DFT results

otherwise bare Si(001)-(2×1), reaction SiCl3* → SiCl2* + Cl* (decomposition of an adsorbed fragment; the group's Cl moves to a surface Si atom that is two bonds from its site, and its Si atom bonds to a surface Si atom that is two bonds from its site) at the two atoms of one dimer (Si-SiCl3 and Si-Cl), cell cross-section 2.36 nm² parallel to the surface
functional: transition-state theory on RPBE//r2SCAN+rVV10
remark: r2SCAN+rVV10 missed its lab check on barriers; a state with two lone dangling bonds may have a lower, spin-polarized form
log10 of the rate constant of crossing the barrier in s⁻¹ (400 °C): 6.6
log10 of the rate constant of crossing the barrier in s⁻¹ (600 °C): 8.0
log10 of the rate constant of crossing the barrier in s⁻¹ (800 °C): 9.0
log10 of the rate constant of crossing the barrier in s⁻¹ (1000 °C): 9.6

otherwise H-saturated Si(001)(2×1), reaction SiH3CH3(g) → SiH2CH3* + H* (dissociative adsorption; SiH2CH3 goes to the Ge atom and H to the Si atom) at the two atoms of one dimer (bare Si and bare Ge), cell cross-section 2.36 nm² parallel to the surface
functional: transition-state theory on HSE06-D3(BJ)//r2SCAN+rVV10
remark: r2SCAN+rVV10 missed its lab check on barriers
log10 of the rate constant of crossing the barrier in s⁻¹ (from the adsorbed state, 800 °C): 10.3
log10 of the rate constant of crossing the barrier in s⁻¹ (from the adsorbed state, 1000 °C): 10.5

β-phase Si3N4 (0001) surface functionalized with fluorine at 6.0 atoms/nm² and NH at 6.0 groups/nm², etch step (*N)2(*NH)SiF + HF(g) + NH3(g) → (*N)2SiF2···*NH2 + NH3(g) (HF adding across the Si-N back bond (to *NH), with NH3 as the proton's relay), computational cell spanning 1.50 nm² in the surface plane
functional: transition-state theory on HSE06-D3(BJ)//r2SCAN+rVV10 with a CCSD(T) cluster correction
remark: r2SCAN+rVV10 missed its lab check on barriers; the products lie above the transition state
log10 of the rate constant of crossing the barrier in s⁻¹ (from the adsorbed state, 25 °C): -10.5
log10 of the rate constant of crossing the barrier in s⁻¹ (from the adsorbed state, 250 °C): -1.3
log10 of the rate constant of crossing the barrier in s⁻¹ (from the adsorbed state, 600 °C): 3.6

hydroxylated α-cristobalite SiO2(101) (4.9 OH/nm², single silanols), etch step (*O)3SiCl + HF(g) + H2O(g) → (*O)3SiF + HCl(g) + H2O(g) (HF replacing Cl, with H2O as the proton's relay), computational cell spanning 1.63 nm² in the surface plane
functional: transition-state theory on HSE06-D3(BJ)//r2SCAN+rVV10
remark: r2SCAN+rVV10 missed its lab check on barriers
log10 of the rate constant of crossing the barrier in s⁻¹ (from the adsorbed state, 25 °C): -7.8
log10 of the rate constant of crossing the barrier in s⁻¹ (from the adsorbed state, 250 °C): 0.3
log10 of the rate constant of crossing the barrier in s⁻¹ (from the adsorbed state, 600 °C): 4.6

2×1-reconstructed clean Si(001), reaction SiH2Cl2(g) → SiHCl2* + H* (dissociative adsorption; SiHCl2 goes to the P atom and H to the Si atom) at the two atoms of one dimer (bare Si and bare P), cell cross-section 2.36 nm² parallel to the surface
functional: transition-state theory on rev-vdW-DF2//r2SCAN+rVV10
remark: r2SCAN+rVV10 missed its lab check on barriers; a lower path may exist
log10 of the rate constant of crossing the barrier in s⁻¹ (from the adsorbed state, 800 °C): 9.0
log10 of the rate constant of crossing the barrier in s⁻¹ (from the adsorbed state, 1000 °C): 9.4

otherwise bare Ge(001)-(2×1), reaction Cl* + H* → HCl(g) (recombinative desorption) at the two atoms of one dimer (Ge-Cl and Ge-H), cell cross-section 2.56 nm² parallel to the surface
functional: transition-state theory on r2SCAN+rVV10
remark: this method missed its lab check on barriers; the products lie above the transition state
log10 of the rate constant of crossing the barrier in s⁻¹ (300 °C): -0.9
log10 of the rate constant of crossing the barrier in s⁻¹ (400 °C): 1.2
log10 of the rate constant of crossing the barrier in s⁻¹ (500 °C): 2.8

amorphous InGaZnO4 surface bearing 6.9 OH groups per nm², reaction O-H* + MoO2Cl2 → O-MoO2Cl* + HCl (first ligand exchange), cell cross-section 1.16 nm² parallel to the surface
functional: transition-state theory on rev-vdW-DF2//r2SCAN+rVV10
remark: r2SCAN+rVV10 missed its lab check on barriers; one patch of a glass that a learned potential made; the products lie above the transition state
log10 of the rate constant of crossing the barrier in s⁻¹ (from the adsorbed state, 100 °C): 5.1
log10 of the rate constant of crossing the barrier in s⁻¹ (from the adsorbed state, 200 °C): 6.7
log10 of the rate constant of crossing the barrier in s⁻¹ (from the adsorbed state, 300 °C): 7.7
log10 of the rate constant of crossing the barrier in s⁻¹ (from the adsorbed state, 400 °C): 8.5

GaN(10-10), with one NH2 on each top Ga and one H on each top N, reaction N-H* + HfCl4 → N-HfCl3* + HCl (first ligand exchange), 0.99 nm² cell
functional: transition-state theory on RPBE//r2SCAN+rVV10
remark: r2SCAN+rVV10 missed its lab check on barriers; a higher saddle may lie on the way; the products lie above the transition state
log10 of the rate constant of crossing the barrier in s⁻¹ (from the adsorbed state, 100 °C): -0.4
log10 of the rate constant of crossing the barrier in s⁻¹ (from the adsorbed state, 200 °C): 2.3
log10 of the rate constant of crossing the barrier in s⁻¹ (from the adsorbed state, 300 °C): 4.0
log10 of the rate constant of crossing the barrier in s⁻¹ (from the adsorbed state, 400 °C): 5.2

Si(001)-(2×1) with spectator H adatoms and a single C atom buried directly below the reaction site, reaction Ge2H6(g) → GeH3* + GeH3* (dissociative adsorption) at the two atoms of one dimer (bare Si and bare Si), cell cross-section 2.36 nm² parallel to the surface
functional: transition-state theory on r2SCAN+rVV10
remark: this method missed its lab check on barriers; a lower path may exist
log10 of the rate constant of crossing the barrier in s⁻¹ (from the adsorbed state, 800 °C): 8.1
log10 of the rate constant of crossing the barrier in s⁻¹ (from the adsorbed state, 1000 °C): 8.7

adsorbate-free AlN(10-10), reaction Zn (adatom) + Al (top layer) → Zn (top layer) + Al (adatom) (an adatom's exchange into the top layer), cell cross-section 1.23 nm² parallel to the surface
functional: transition-state theory on rev-vdW-DF2//r2SCAN+rVV10
remark: not checked against measurements
log10 of the rate constant of crossing the barrier in s⁻¹ (1100 °C): 4.7
log10 of the rate constant of crossing the barrier in s⁻¹ (1350 °C): 6.0
log10 of the rate constant of crossing the barrier in s⁻¹ (1600 °C): 6.9

bare bixbyite In2O3(111), ligand transfer O* + Hacac → O-H* + acac*, which hands acac to a top In atom (originally bonded to 5 O), 1.78 nm² cell
functional: transition-state theory on rev-vdW-DF2//r2SCAN+rVV10
remark: not checked against measurements
log10 of the rate constant of crossing the barrier in s⁻¹ (from the adsorbed state, 150 °C): 10.9
log10 of the rate constant of crossing the barrier in s⁻¹ (from the adsorbed state, 250 °C): 11.3
log10 of the rate constant of crossing the barrier in s⁻¹ (from the adsorbed state, 350 °C): 11.6

hydroxylated monoclinic-phase HfO2(-111) with a terminal OH density of 2.3 nm⁻², a bridging OH density of 2.3 nm⁻² and 2.3 H2O per nm², etch step *Hf + *OH + HF(g) → *Hf-F + H2O(g) (HF turning OH into H2O), simulation cell with a 1.31 nm² cross-section parallel to the surface
functional: transition-state theory on rev-vdW-DF2//r2SCAN+rVV10
remark: not checked against measurements; the products lie above the transition state
log10 of the rate constant of crossing the barrier in s⁻¹ (from the adsorbed state, 25 °C): 9.7
log10 of the rate constant of crossing the barrier in s⁻¹ (from the adsorbed state, 250 °C): 10.9
log10 of the rate constant of crossing the barrier in s⁻¹ (from the adsorbed state, 600 °C): 11.5

hydroxylated monoclinic ZrO2(-111) with 4.5 bridging OH/nm², reaction O-H* + BCl3 → O-BCl2* + HCl (first ligand exchange), cell cross-section 1.33 nm² parallel to the surface
functional: transition-state theory on RPBE//r2SCAN+rVV10
remark: r2SCAN+rVV10 missed its lab check on barriers
log10 of the rate constant of crossing the barrier in s⁻¹ (from the adsorbed state, 100 °C): -4.2
log10 of the rate constant of crossing the barrier in s⁻¹ (from the adsorbed state, 200 °C): -0.7
log10 of the rate constant of crossing the barrier in s⁻¹ (from the adsorbed state, 300 °C): 1.6
log10 of the rate constant of crossing the barrier in s⁻¹ (from the adsorbed state, 400 °C): 3.2

clean InP(111)A-2×2, reaction Zn(C2H5)2(g) → ZnC2H5* + C2H5* (dissociative adsorption; ZnC2H5 goes to the P atom and C2H5 to the In atom) at two bonded surface atoms (bare In and bare P), 1.80 nm² cell
functional: transition-state theory on rev-vdW-DF2//r2SCAN+rVV10
remark: r2SCAN+rVV10 missed its lab check on barriers
log10 of the rate constant of crossing the barrier in s⁻¹ (from the adsorbed state, 400 °C): 10.7
log10 of the rate constant of crossing the barrier in s⁻¹ (from the adsorbed state, 550 °C): 11.0
log10 of the rate constant of crossing the barrier in s⁻¹ (from the adsorbed state, 700 °C): 11.2

H-covered 2×2 AlN(0001) with adsorbed N adatoms, reaction Mg(C5H5)2(g) + H* → MgC5H5* + C5H6(g) (exchange with a surface group; the molecule's C atom bonds to the surface group's H atom, and the rest of the molecule stays on the surface) at a surface N adatom, cell cross-section 1.00 nm² parallel to the surface
functional: transition-state theory on rev-vdW-DF2//r2SCAN+rVV10
remark: not checked against measurements; a higher saddle may lie on the way; the products lie above the transition state; the saddle covers only a later part of the step
log10 of the rate constant of crossing the barrier in s⁻¹ (from the start of the path, 1100 °C): 9.0
log10 of the rate constant of crossing the barrier in s⁻¹ (from the start of the path, 1350 °C): 9.6
log10 of the rate constant of crossing the barrier in s⁻¹ (from the start of the path, 1600 °C): 10.0

clean Rh(111), reaction O2 → O* + O* (dissociative adsorption), cell cross-section 0.99 nm² parallel to the surface
functional: transition-state theory on r2SCAN+rVV10
remark: this method missed its lab check on barriers; r2SCAN+rVV10's magnetism here may be an artefact
log10 of the rate constant of crossing the barrier in s⁻¹ (from the adsorbed state, 100 °C): 10.8
log10 of the rate constant of crossing the barrier in s⁻¹ (from the adsorbed state, 200 °C): 11.3
log10 of the rate constant of crossing the barrier in s⁻¹ (from the adsorbed state, 300 °C): 11.6
log10 of the rate constant of crossing the barrier in s⁻¹ (from the adsorbed state, 400 °C): 11.9